First-principles data

crystal & symmetry & system & functional & remark & result & measured \\
\hline
Pd2HfSr & P4/mmm & - & r2SCAN+rVV10 & - & calculated VBM–CBM gap 0.00 eV & - \\
fluorine & R-3m & external pressure of 3 GPa & BLYP+D3 & - & calculated VBM–CBM gap 1.49 eV & - \\
ZrSn2CuN & P4/mmm & - & r2SCAN & without LO-TO splitting & ω_max(Γ) 476 cm^-1 & - \\
Pd2PtSi2 & P4/mbm & - & HSE06 & doubtful: it includes the strain energy of another functional's geometry & formation energy per atom -0.68 eV atom⁻¹ & - \\
strontium tungstate & I4_1/a & at the lattice parameters of BaWO4 & HSE06 & - & calculated VBM–CBM gap 6.10 eV & - \\
Ga6N2P2SbAs & P1 & - & PBEsol & - & lowest zone-center optical phonon frequency (negative if imaginary) 67.68 cm^-1 & - \\
RhAgCs2H6 & P-3m1 & - & HSE06 & without LO-TO splitting & ω_max(Γ) 1848 cm^-1 & - \\
Ca4AsP11 & P1 & biaxial ε∥ = +1%, (100) plane & r2SCAN & - & static εr 17.8 & - \\
Pt2Mo3Nb3 & R32 & - & SevenNet-l3i5 (machine-learned potential) & - & formation energy per atom -0.39 eV atom⁻¹ & - \\
vanadium & Im-3m & initial space group R-3m & r2SCAN & - & elastic stiffness coefficient c44 20.87 GPa; E − E_bcc 1.17 meV per atom; Poisson's ratio νH in the Hill approximation 0.417; isotropic aggregate VP 6.139 km/s; transverse elastic wave velocity in the polycrystal 2.311 km/s; Debye temperature ΘD from the average sound velocity 329.3 K & C44 = 43.53 GPa (cubic, single crystal, 200 K), Poisson's ratio = 0.36 (293 K), longitudinal speed of sound = 6 km/s (polycrystal, 293 K), transverse speed of sound = 2.69 km/s, Debye temperature = 382 K (bcc, calorimetric, purity above 99.99%, low-temperature specific heat) \\
BaGaSi & P-6m2 & on the lattice of BaCuSi & r2SCAN+D3(BJ) & - & ρλ perpendicular to the c-axis 16.91 10⁻¹⁶ Ω m²; ρ0λ along c 53.77 10⁻¹⁶ Ω m² & - \\
Al7As2Sb5 & R3m & - & r2SCAN & - & lowest zone-center optical phonon frequency (negative if imaginary) 33.03 cm^-1; lattice thermal conductivity at room temperature, averaged over x, y and z 34.53 W m⁻¹ K⁻¹; κph(300 K) perpendicular to the c axis 37.84 W m⁻¹ K⁻¹; lattice thermal conductivity in the c direction at room temperature 27.91 W m⁻¹ K⁻¹; lattice thermal conductivity (κxx + κyy + κzz)/3 at room temperature with one isotope per element 35.41 W m⁻¹ K⁻¹ & - \\
YCuS2 & P3m1 & - & HSE06 & - & lowest zone-center optical phonon frequency (negative if imaginary) 78.92 cm^-1 & - \\
CaMnF6 & R-3m & - & vdW-DF-C09 & - & magnetic moment per atom 0.38 μ_B/atom & - \\
Cd2InTlF4Cl2 & I4mm & external pressure of 1 GPa & LDA & - & calculated minimum direct band gap 2.170 eV & - \\
BaZnSi2N4 & I-4 & - & GLLB-SC & - & hole effective mass mh* harmonically averaged over directions 1.524 m₀ & - \\
In2SnSTe2 & P3m1 & - & SOGGA11 & - & atomic volume 26.9 Å^3/atom & - \\
Li3MoO3F3 & R3 & at 6 GPa & HSE06+BSE & - & electron–hole binding energy of the lowest direct excitonic state 2.810 eV; EX (lowest bright state) 4.193 eV; n at 589 nm including e–h interaction 1.828 & - \\
InPd2Pt & P4/mmm & - & rev-vdW-DF2 & - & Debye temperature ΘD from the average sound velocity 265.5 K & - \\
Pd5MnP & P4/mmm & - & PBEsol & - & lowest zone-center optical phonon frequency (negative if imaginary) 91.17 cm^-1 & - \\
SnSi7C8 & P-4m2 & - & TASK & doubtful & me* 0.34 m₀ & - \\
PbSn5Se6 & C2/m & +3.6% shear strain between [001] and [010] & PET-OMat-S (machine-learned potential) & - & E_strain 2.797 meV per atom; tangential stress 0.890 GPa & - \\
MgCdZn2O4 & P-42m & - & r2SCAN & - & lattice constant a 4.697 Å; lattice parameter c 4.645 Å; crystal density 5.370 g/cm3; ⟨dNN⟩ 2.003 Å & - \\
SnIn2S & I-42d & - & PET-OMAD-S (machine-learned potential) & - & atomic volume 30.5 Å^3/atom & - \\